Computed values

Q: What does r²SCAN, initial state alone give for wurtzite-derived Mg2SbN3 [Cmc21] (element: N)?
A: The site-averaged N 1s BE (initial-state approximation) is 394.16 eV and the span of 1s core-level energies over all nitrogen sites without final-state effects is 1.06 eV.